First-principles data

| compound | space group | system | functional | remark | result |
|---|---|---|---|---|---|
| all-amorphous Al2O3-on-InGaZnO4 stack | - | Ga atom (bonded to 4 O at 1.77 to 1.94 Å; 2.7 Å from the defect's centre; 0.5 Å into the amorphous InGaZnO4 from the interface) at an O vacancy (charge +2; 0.2 Å into the amorphous InGaZnO4 from the interface) in a stack | PBEsol ΔSCF on HSE06 geometries | atoms' shifts narrowly missed their lab check; one small model of the interface; includes a wider rearrangement of the stack; not converged with the cell's size | Ga 2p CLS vs. mean BE inside defect-free a-InGaZnO4 0.72 eV; initial-state contribution to the Ga 2p core-level shift relative to the mean line position inside defect-free amorphous InGaZnO4 0.57 eV |
| the aqueous cleavage of the Si-O bond of SiF-O at a bridgehead of the cage Si(OSiH2O)3SiH (a cluster model of SiO2) by HF | - | 3 further explicit waters, etchant at 1 mol/L, associative path | r2SCAN-D4/SMD//B3LYP-D4 | this method missed its lab check; the change with temperature is unreliable | base-10 logarithm of the per-bond Eyring rate in s⁻¹ at 80 °C and an etchant concentration of 1 mol L⁻¹ 3.5 |
| reaction Ru(chd)(CO)3(g) + O3(g) → Ru(s) + C6H6(g) + 3 CO2(g) + H2(g) | - | chd: 1,3-cyclohexadiene | rev-vdW-DF2 | this method missed its lab check, putting depositions too far uphill | reaction energy without zero-point or thermal corrections -8.29 eV; ΔG at 200 °C with each gas at 1 bar -10.14 eV; ΔG at 300 °C with each gas at 1 bar -10.50 eV; ΔG at 400 °C with each gas at 1 bar -10.84 eV |
| the reaction Al(CH2CHCH2)(N(CH3)2)* → Al(CH2CHCH2)* + N(CH3)2* on Al-terminated Ni2Al3(10-11) | - | - | harmonic transition-state theory on rev-vdW-DF2 | this method missed its lab check on barriers | log10 kf(200 °C) in s⁻¹ 4.8; log10 kf(300 °C) in s⁻¹ 6.3; log10 kf(400 °C) in s⁻¹ 7.3; log10 of the site-normalized backward rate constant in s⁻¹ at unit coverages, 300 °C 8.0 |
| ferroelectric lithium niobate | No. 161 | iridium substitutional on niobium | DD-RSH-CAM | a charge may not be stable | no-phonon line energy for hole trapping by the defect in charge state -1 3.22 eV; relaxation energy E_rel (hole capture, initial charge -1) 0.95 eV; mean phonon energy of the q → q + 1 hole-capture transition with q = -1 84 meV; lower bound on the Huang–Rhys factor S for hole capture in charge state -1 11.3; classical barrier for nonradiative hole capture in charge state -1 1.36 eV; PL band maximum ħω_max for radiative capture of a VBM hole in charge state -1 2.27 eV |
| amorphous 2:1:2 indium-gallium-zinc oxide | - | 19 non-hydroxyl O atoms (those within 4 Å of the defect) at an O vacancy holding two H (charge +2; as one H on metal and a hydroxyl; the missing O was bonded to 2 In and 1 Zn; nearest metals In at 1.8 Å, Zn at 2.5 Å, Zn at 2.7 Å, In at 2.8 Å and Zn at 3.2 Å) | r²SCAN | not checked against measurements; a learned potential made the glass; the structure isn't a minimum in HSE06; includes a lasting rearrangement of the glass; without the cell's charged background, about 0.2 eV higher per unit of positive charge | average initial-state O 1s BE shift vs. the same atoms in the defect-free cell 0.01 eV |
| bare Rh(111) | - | ordered monolayer of the phosphonic acid C6H6F9O3P (R-PO(OH)2 → RPO3H* + ½ H2, R = 1H,1H,2H,2H-perfluorohexyl), 2.68 molecules per nm², 1 per cell | r2SCAN+rVV10 on rev-vdW-DF2 geometries | not checked against measurements | grafting energy per molecule from the vapour onto the ungrafted surface (favourable when negative) -2.05 eV; substrate workfunction (WF) before SAM deposition 5.24 eV |
| cleavage of the Sc–N bond by H3PO4 in water for the Sc(OH)F(H2O)-NHSc(OH)2(H2O) cluster model of ScN | - | 3 additional explicit waters, etchant concentration 1 mol/L, via initial coordination of the entering group to the metal | ωB97M-V/SMD//B3LYP-D4 | this method missed its lab check; includes the metal's uptake of water; the metal may hold too few waters; forms with a further bridge, which can be much lower, were left out | Gibbs energy change ΔG for forming the prereaction complex from the separated reactants at 25 °C -121.9 kJ mol⁻¹; ΔG of TS1 for Sc-O bond formation at 25 °C with respect to the separate reactants -107.4 kJ mol⁻¹; ΔG(separated reactants → intermediate) at 25 °C, with the bond still intact and a new ligand other than water on the metal -161.5 kJ mol⁻¹; Gibbs free energy of TS2 (Sc–N bond cleavage with H transfer) relative to the separated reactants at 25 °C -109.4 kJ mol⁻¹; Gibbs energy ΔG of the post-reactive complex relative to the reactants at infinite separation (25 °C) -223.7 kJ mol⁻¹ |
| rhombohedral germanium telluride | - | interstitial gold, at Δμ(Au) = 0 eV vs. the element | r2SCAN+rVV10 with HSE06 band edges | a lower state may be missing; not checked against measurements | charge-state -1 formation energy (EF at the VB maximum) 2.03 eV |
| amorphous 10:1:1 indium-gallium-zinc oxide | - | In atom (neighbours O at 2.10, 2.11, 2.23 and 2.51 Å; H at 1.79 Å; nearest metal In at 3.30 Å; 1.79 Å from the defect) at interstitial H (charge -1; as H on metal; nearest metals In at 1.8 Å, Ga at 2.3 Å, In at 2.9 Å, In at 2.9 Å and In at 3.7 Å) | HSE06 on r2SCAN geometries | such values missed their lab check, which had only other elements; a learned potential made the glass; usually not the lowest form at this charge | ¹¹⁵In quadrupole coupling C_Q (eQV_zz/h) -363 MHz; EFG tensor asymmetry 0.71 |
| all-amorphous Hf0.5Zr0.5O2-on-SiO2 stack | - | O vacancy (charge +2; 0.3 Å into the amorphous Hf0.5Zr0.5O2 from the interface; nearest its centre are O at 1.5 Å, Zr at 2.0 Å and Si at 2.1 Å) in a stack | PBEsol on HSE06 geometries | atoms' shifts narrowly missed their lab check; one small model of the interface; includes a wider rearrangement of the stack; atoms move off their sites | initial-state contribution to the defect-induced O 1s binding-energy shift of an atom 1.5 Å from the defect's center 2.88 eV; initial-state contribution to the defect-induced Zr 3d binding-energy shift of an atom 2.0 Å from the defect's center 1.08 eV; initial-state contribution to the defect-induced Si 2p binding-energy shift of an atom 2.1 Å from the defect's center 1.63 eV; initial-state contribution to the defect-induced O 1s binding-energy shift of an atom 2.4 Å from the defect's center 0.90 eV; initial-state contribution to the defect-induced O 1s binding-energy shift of an atom 2.6 Å from the defect's center 0.95 eV; initial-state contribution to the defect-induced O 1s binding-energy shift of an atom 2.7 Å from the defect's center 1.02 eV |
| HfO2(-111) (monoclinic, hydroxylated, 2.3 terminal OH nm⁻² + 2.3 bridging OH nm⁻²) | - | N atom (bonded to 2 H and C, and to Hf of the surface; donating an H bond to O) of intact adsorbed MeNH2, adsorption density 0.76 nm⁻² | r2SCAN+rVV10 | - | shortest N-H bond distance 1.02 Å; distance from N to its farthest bonded H neighbor 1.03 Å; d(N–C) 1.47 Å; adsorbate–surface N–Hf bond length 2.35 Å; H···O distance as donor D in D–H···O 1.90 Å; vertical distance above the highest heavy atom of the adsorbate-free surface 0.5 Å |
| zinc-blende GaP | F-43m | Pt on Ga's site, net spin 1 μB at charge 0 and 0 μB at charge -1 | HSE06 | the spin is unsure; a lower electronic state was found; such values missed their lab check | free-to-bound emission linewidth at 0 K (electron capture in charge state 0) 0.12 eV; full width at half maximum of the emission band at 0 K for hole capture at charge -1 0.14 eV |
| corundum (aluminum oxide) | - | technetium substitutional on aluminum, +3 charge state, S = 1/2, symmetry close to C1 | DD-PBE0 on HSE06 geometries | - | total spin-up minus spin-down population of the Al atoms 0.02 electrons; total spin-up minus spin-down population of the O atoms 0.20 electrons; total spin-up minus spin-down population of the Tc atoms 0.78 electrons |
| wurtzite gallium nitride | - | calcium substitutional on gallium adjacent to an arsenic substitutional on nitrogen, charge 0, spin 1/2, about C3v symmetry, nucleus: Ga with 4 N at 1.92 to 2.02 Å, 5.06 Å from the atom with the most spin, mean of 3 alike | HSE06 | - | ⁶⁹Ga quadrupole coupling constant 16.2 MHz; asymmetry parameter of the electric-field-gradient (EFG) tensor 0.38; net unpaired spin inside the atomic Voronoi polyhedron 0.001 electrons; net p-electron spin within the atom's projector augmented-wave sphere 0.001 electrons; atomic d spin population ρd (PAW sphere) 0.001 electrons |
| the reaction cyclo[C(CHCH)CHCHCHCH]* → cyclo[C(CHC)CHCHCHCH]* + H* on Al/Ru-terminated RuAl(110) | - | - | optB88-vdW//rev-vdW-DF2 | not checked against measurements | reaction energy with each species adsorbed separately -0.02 eV |